Computed values

β-Si3N4(0001) with 6.0 OH and 6.0 NH per nm², (2,4-dimethylpentadienyl)(ethylcyclopentadienyl)ruthenium adsorbed, 1.50 nm² cell / transition-state theory on r²SCAN+rVV10 (remark: not checked against measurements; the slab has a lower form) / k$_B$ T² d ln k$_{des}$/dT for molecular desorption at 250 °C: 0.88 eV / log10(A$_{des}$ / s⁻¹) for molecular desorption at 250 °C: 18.0 / log10 of the first-order rate constant for molecular desorption in s⁻¹ at 150 °C: 7.4 / log10 of the first-order rate constant for molecular desorption in s⁻¹ at 250 °C: 9.5 / log10 of the first-order rate constant for molecular desorption in s⁻¹ at 350 °C: 10.8 / log10 of the first-order rate constant for molecular desorption in s⁻¹ at 450 °C: 11.8
methylated amorphous SiO2 (a model of SiOCH), with 2.8 Si-CH3 and 1.4 OH per nm², SiH2I2 adsorbed, 1.45 nm² cell / transition-state theory on optB88-vdW//r²SCAN+rVV10 (remark: not checked against measurements; one patch of a glass that a learned potential made; the slab may have a lower form) / k$_B$ T² d ln k$_{des}$/dT for molecular desorption at 250 °C: 0.67 eV / log10 of the first-order rate constant for molecular desorption in s⁻¹ at 150 °C: 9.0 / log10 of the first-order rate constant for molecular desorption in s⁻¹ at 250 °C: 10.5 / log10 of the first-order rate constant for molecular desorption in s⁻¹ at 350 °C: 11.6 / log10 of the first-order rate constant for molecular desorption in s⁻¹ at 450 °C: 12.3
bare ruthenium(0001), H2O adsorbed on a full inhibitor layer of hexafluoroacetylacetone (enol) (bound by Hhfac → C5HO2F6* + ½ H2; 2.5 per nm²), cell footprint 1.57 nm² / transition-state theory on rev-vdW-DF2//r²SCAN+rVV10 (remark: r2SCAN+rVV10 missed its lab check on layers' densities and losses; includes a rearrangement of the surface) / k$_B$ T² d ln k$_{des}$/dT for molecular desorption at 250 °C: 0.61 eV / log10 of the first-order rate constant for molecular desorption in s⁻¹ at 150 °C: 9.8 / log10 of the first-order rate constant for molecular desorption in s⁻¹ at 250 °C: 11.2 / log10 of the first-order rate constant for molecular desorption in s⁻¹ at 350 °C: 12.1 / log10 of the first-order rate constant for molecular desorption in s⁻¹ at 450 °C: 12.8
amorphous Al$_2$O$_3$ with 7.2 OH/nm², bis(cyclopentadienyl)dihydridomolybdenum adsorbed on a full inhibitor layer of acetic acid (bound by AcOH + OH* → C2H3O2* + H2O; 5.4 per nm²), cell footprint 1.11 nm² / transition-state theory on optB88-vdW//r²SCAN+rVV10 (remark: not checked against measurements; one patch of a glass that a learned potential made; the reference layer relaxed to a lower form; the slab has a lower form; with estimated vibrations) / k$_B$ T² d ln k$_{des}$/dT for molecular desorption at 250 °C: 0.67 eV / log10 of the first-order rate constant for molecular desorption in s⁻¹ at 150 °C: 9.0 / log10 of the first-order rate constant for molecular desorption in s⁻¹ at 250 °C: 10.5 / log10 of the first-order rate constant for molecular desorption in s⁻¹ at 350 °C: 11.6
amorphous HfO$_2$ with 6.7 OH/nm², tetrakis(dimethylamido)hafnium adsorbed on a full inhibitor layer of pyrrole (bound by pyrrole + OH* → C4H4N* + H2O; 3.3 per nm²), less one molecule per cell,, cell footprint 1.19 nm² / transition-state theory on optB88-vdW//r²SCAN+rVV10 (remark: not checked against measurements; one patch of a glass that a learned potential made; with estimated vibrations) / k$_B$ T² d ln k$_{des}$/dT for molecular desorption at 250 °C: 1.30 eV / log10 of the first-order rate constant for molecular desorption in s⁻¹ at 150 °C: 3.6 / log10 of the first-order rate constant for molecular desorption in s⁻¹ at 250 °C: 6.6 / log10 of the first-order rate constant for molecular desorption in s⁻¹ at 350 °C: 8.6
bare tungsten(110), MoOCl4 adsorbed on a full inhibitor layer of (dimethylamino)trimethylsilane (bound by SiMe3(NMe2) → SiC5H14N* + ½ H2; 2.0 per nm²), less one molecule per cell,, cell footprint 1.48 nm² / transition-state theory on rev-vdW-DF2//r²SCAN+rVV10 (remark: not checked against measurements; with estimated vibrations) / k$_B$ T² d ln k$_{des}$/dT for molecular desorption at 400 °C: 5.23 eV / log10 of the first-order rate constant for molecular desorption in s⁻¹ at 250 °C: -32.5 / log10 of the first-order rate constant for molecular desorption in s⁻¹ at 400 °C: -21.2 / log10 of the first-order rate constant for molecular desorption in s⁻¹ at 550 °C: -14.1